DFT results

Formula & Symmetry & System & Theory & Remark & Result \\
\hline
GaN & - & nearest-neighbor N$_{i}$–Ge$_{Ga}$ pair, charge +1, spin 1/2, about C1 symmetry, nucleus: Ga with 4 N at 1.91 to 1.94 Å, 2.64 Å from the atom with the most spin & PBEsol on HSE06 geometries & - & ⁶⁹Ga quadrupole coupling constant 27.9 MHz; spin density integrated over the atom's Voronoi cell 0.017 electrons \\
ZnGaInO$_{4}$ & No. 10 & nearest-neighbor V$_{O}$–V$_{O}$ pair, Ga and Zn ordered in rows, charge +1, spin 1/2, on the O site with 3 In and 1 Zn at a mean 2.12 Å and the O site with 3 In and 1 Zn at a mean 2.12 Å, about C2h symmetry, nucleus: Ga with 5 O at 1.88 to 2.15 Å, 3.62 Å from the atom with the most spin, mean of 4 alike & HSE06 hybrid DFT & this charge is never the stable one & ⁶⁹Ga quadrupole coupling constant 8.45 MHz; η$_{EFG}$ 0.50; spin density integrated over the atom's Voronoi cell 0.001 electrons; N$_{s}$↑ − N$_{s}$↓ in the atom's PAW sphere 0.001 electrons \\
beta-Ga$_{2}$O$_{3}$ & - & nearest-neighbor V$_{Ga}$–Sn$_{Ga}$ pair, charge 0, spin 1, on the Ga site with 4 O at a mean 1.84 Å and the Ga site with 4 O at a mean 1.84 Å, about C2h symmetry, nucleus: Ga with 4 O at 1.83 to 1.88 Å, 3.27 Å from the atom with the most spin, mean of 4 alike & DD-PBE0 on HSE06 geometries & - & ⁶⁹Ga quadrupole coupling constant 15.1 MHz; spin density integrated over the atom's Voronoi cell -0.001 electrons \\
corundum (Al$_{2}$O$_{3}$) & - & nearest-neighbor Si$_{Al}$–Ga$_{Al}$ pair, charge 0, spin 1/2, about C3 symmetry, nucleus: Ga with 3 O at 1.96 Å, part of the defect and with the most spin & HSE06 hybrid DFT & this charge is never the stable one & ⁶⁹Ga quadrupole coupling constant 34.2 MHz; η$_{EFG}$ 0.00; spin density integrated over the atom's Voronoi cell 0.446 electrons; N$_{s}$↑ − N$_{s}$↓ in the atom's PAW sphere 0.422 electrons; net p-electron spin within the atom's projector augmented-wave sphere 0.006 electrons; d-projected spin magnetization within the atom's PAW sphere 0.005 electrons \\